Computed values

With r²SCAN, we obtain for Rb2LaPuO6 [Fm-3m, cubic] a distance to the next valence band of its spin of 0.00 eV.

Calculations on Cu6OF11 [P1, triclinic] with r²SCAN yield an elastic constant (C11) of 126 GPa, an elastic constant (C12) of 77.8 GPa, an elastic constant (C13) of 80.6 GPa, an elastic constant (C22) of 135 GPa, an elastic constant (C23) of 91.2 GPa and an elastic constant (C33) of 134 GPa.

Calculations on hexagonal Bi2Ge2Te5 with HSE yield a calculated band gap of 0.00 eV.

Calculations on RhPd2Pt5 [Fmmm, orthorhombic] with r²SCAN yield a mean spins with what they induce (Rh) of 1.22 μB and a mean spins with what they induce (Pd) of 0.34 μB.

With r²SCAN, we obtain for Ti3Rh4Zn [P4/mmm, tetragonal] a formation energy of -0.80 eV/atom.

Calculations on CsVHP3O10 [C2/c] with HSE yield a calculated least direct gap of 3.47 eV.

With r²SCAN, we obtain for HfVSi [Pnma] a calculated band gap with spin-orbit coupling of 0.00 eV.

With r²SCAN, we obtain for Ba4NpHf3O12 [Im-3m, cubic] a nearest neighbours (Hf–O) of 2.05 Å, a nearest neighbours (Np–O) of 2.20 Å and a nearest neighbours (Ba–O) of 3.00 Å.

Calculations on FrReF8 [P4/nmm, tetragonal] with r²SCAN yield a mean Bader charge (Fr) of 0.99 e, a mean Bader charge (Re) of 3.54 e and a mean Bader charge (F) of -0.57 e.

With r²SCAN, we obtain for Fe2Co [P21/m, monoclinic] a formation energy of -0.10 eV/atom.

Calculations on SnN2F4 [P-1, triclinic] with r2SCAN+rVV10 yield an elastic constant (C11) of 133 GPa, an elastic constant (C12) of 20.5 GPa, an elastic constant (C13) of 3.9 GPa, an elastic constant (C22) of 23.0 GPa, an elastic constant (C23) of 3.6 GPa and an elastic constant (C33) of 17.7 GPa.

With r²SCAN, we obtain for SrMg2Ir2B [P4/mmm, tetragonal] an electrons per atom (filled shells, Ir 5d) of 8.3, a band centre from the Fermi level (filled shells, Ir 5d) of -3.12 eV, an electrons per atom (filled shells, B 2p) of 2.7 and a band centre from the Fermi level (filled shells, B 2p) of -4.21 eV.

With r2SCAN shifted to the HSE06 gap, we obtain for 9R-BaRuO3 [R-3m] a refractive index at long wavelengths of 3.22, an electronic permittivity of 10.4, a refractive index at 589 nm of 2.63, a birefringence at long wavelengths of 1.420, a birefringence at 589 nm of 1.624 and an onset of direct absorption at 1 per μm of 1.54 eV.

With HSE, we obtain for Ni5CoBr12 [C2/m, monoclinic] a sizes of the largest moments within atomic spheres (Co) of 2.67 μB, a sizes of the largest moments within atomic spheres (Ni) of 1.64 μB and a sizes of the largest moments within atomic spheres (Br) of 0.14 μB.

With r2SCAN shifted to the HSE06 gap, we obtain for Gd3CuO6 [P-1, triclinic] a refractive index at long wavelengths of 2.24, an electronic permittivity of 5.03, a refractive index at 589 nm of 2.43, a birefringence at long wavelengths of 0.393, a birefringence at 589 nm of 0.586 and an onset of direct absorption at 1 per μm of 2.59 eV.

With r²SCAN, we obtain for Y2ScZn3 [P4/mmm, tetragonal] a nearest neighbours (Sc–Zn) of 2.89 Å and a nearest neighbours (Y–Zn) of 3.06 Å.

With r2SCAN+rVV10, we obtain for NaTl3Ga2I6 [C2/m, monoclinic] a mean Bader basin volume (Na) of 10.4 Å³, a mean Bader basin volume (Tl) of 33.4 Å³, a mean Bader basin volume (Ga) of 24.8 Å³ and a mean Bader basin volume (I) of 49.0 Å³.

With r²SCAN, we obtain for La3N2Cl [P63/mmc, hexagonal] a unscreened plasma energy of free electrons of 3.06 eV, a least unscreened plasma energy over polarisations of 0.70 eV, a lowest plasmon of 11.47 eV, a plasmonic quality −ε1/ε2 at 633 nm of 0.58, a sunlight absorbed by an opaque piece of 56 % and a daylight through a 10 nm film of 83 %.

With r²SCAN, we obtain for ScNi2Sn [P63/mmc, hexagonal] a reflectance (450 nm) of 43 %, a reflectance (550 nm) of 45 %, a reflectance (633 nm) of 48 % and a reflectance (650 nm) of 48 %.

Calculations on LiAm5Se8 [I-4, tetragonal] with r²SCAN yield a net magnetic moment of 2.14 μB/atom.

With r²SCAN, we obtain for YPt7Bi2P2 [I4/mmm, tetragonal] a field gradient Vzz (P) of -3.21 ×10²¹ V/m² and a field gradient's asymmetry (P) of 0.00.

Calculations on NaPbIF2 [Cmcm, orthorhombic] with r²SCAN yield a volume of 22.4 Å³/atom.

Calculations on Cs2CuCl3F [Immm] with HSE yield a sizes of the largest moments within atomic spheres (Cu) of 0.64 μB.

Calculations on ScWMo2 [Imm2, orthorhombic] with r²SCAN yield a formation energy of 0.12 eV/atom.